the monoclinic NiMnTi2Si2 (112) surface [P2_1/m] was studied in r²SCAN+rVV10, where its surface formation energy equals 2.43 J/m2.
Within DFT (r2SCAN), the hexagonal Be3MgC2 (10-10) surface [P6_3mc] is found to have a surface formation energy of 1.87 J/m2.
Within r²SCAN+rVV10, the cubic CO2 (201) surface [Pa-3] is found to have a surface formation energy of 0.15 J/m2.
Within r²SCAN+rVV10, the (111) surface of 3C-SiC [F-43m] (remark: may be polar) is found to have a surface formation energy of 4.48 J/m2. Experimentally, SiC (phase not stated) has a mean surface energy of 2.8 J/m² (ceramic).
Within DFT (r2SCAN), the (331) surface of half-Heusler TiIrAs [F-43m] (remark: may be polar) is found to have a surface formation energy of 1.98 J/m2.
the K2NiF4-type Ca2GeO4 (001) surface was studied in DFT (r2SCAN), where its surface formation energy equals 0.99 J/m2.
Within DFT (r2SCAN), the monoclinic ZrMgLu3N5 (101) surface [Cm] is found to have a surface formation energy of 1.32 J/m2.
Within r²SCAN+U, the cubic OsTiSrKO6 (311) surface [F-43m] is found to have a surface formation energy of 1.32 J/m2.
Within DFT (r2SCAN), the cubic Ni4MnMg (311) surface [F-43m] is found to have a surface formation energy of 1.95 J/m2.
Within r²SCAN+rVV10, the tetragonal Au2BaGe (110) surface [I-42d] (remark: perhaps lowered by a distortion) is found to have a surface formation energy of 0.42 J/m2.
the orthorhombic BeOsSi (011) surface [Pnma] was studied in DFT (r2SCAN), where its surface formation energy equals 2.61 J/m2.
Within r²SCAN+rVV10, the triclinic CuS2C2N2 (10-1) surface [P-1] is found to have a surface formation energy of 0.19 J/m2.
Within DFT (r2SCAN), the (113) surface of MnFeB2 [Amm2] is found to have a surface formation energy of 2.73 J/m2.
Within DFT (r2SCAN), the cubic AlGaPd (110) surface [F-43m] is found to have a surface formation energy of 1.24 J/m2.
the cubic BaRb6I8 (100) surface [Fm-3m] was studied in DFT (r2SCAN) (remark: may be polar), where its surface formation energy equals 0.19 J/m2.
the orthorhombic TiP2S6 (110) surface [Fdd2] was studied in DFT (r2SCAN), where its surface formation energy equals 0.16 J/m2.
The (331) surface of NbFeCoGa [F-43m] was studied in DFT (r2SCAN), where its surface formation energy equals 2.38 J/m2.
Within DFT (r2SCAN), the orthorhombic GaPtSc (101) surface [Pnma] is found to have a surface formation energy of 1.40 J/m2.
the hexagonal AuCaAs (10-13) surface [P6_3/mmc] was studied in r²SCAN+rVV10, where its surface formation energy equals 0.95 J/m2.
the tetragonal Cs3AsF7 (110) surface [P4/mbm] was studied in r²SCAN+rVV10, where its surface formation energy equals 0.11 J/m2.
Within r²SCAN+rVV10, the tetragonal Cu3AsTe4 (211) surface [I-42m] is found to have a surface formation energy of 0.47 J/m2.
Within DFT (r2SCAN), the orthorhombic Zn11Hf3 (100) surface [Immm] is found to have a surface formation energy of 1.59 J/m2.
Within r²SCAN+rVV10, the (01-12) surface of HgCdO2 [R-3m] is found to have a surface formation energy of 0.59 J/m2.
Within DFT (r2SCAN), the tetragonal Fe2YB2 (103) surface [I4/mmm] is found to have a surface formation energy of 2.00 J/m2.
Within DFT (r2SCAN), the triclinic Ti5Mg5La6O24 (001) surface [P-1] (remark: may be polar) is found to have a surface formation energy of 1.45 J/m2.
Within DFT (r2SCAN), the (131) surface of Pb2HgF6 [Cmce] is found to have a surface formation energy of 0.30 J/m2.
the monoclinic V4Nb2O9 (111) surface [Cc] was studied in DFT (r2SCAN), where its surface formation energy equals 1.55 J/m2.
The (113) surface of FePd2ZnP [P4/nmm] was studied in DFT (r2SCAN), where its surface formation energy equals 1.25 J/m2.
Within DFT (r2SCAN), the rhombohedral GaBiO3 (0001) surface [R3c] is found to have a surface formation energy of 1.04 J/m2.
the cubic ZnAu2Sc (211) surface [Fm-3m] was studied in DFT (r2SCAN), where its surface formation energy equals 1.24 J/m2.
Within DFT (r2SCAN), the (001) surface of Co4NiIr5 [P2/c] is found to have a surface formation energy of 2.54 J/m2.
Within DFT (r2SCAN), the (001) surface of LaWO3 [Pnma] is found to have a surface formation energy of 1.15 J/m2.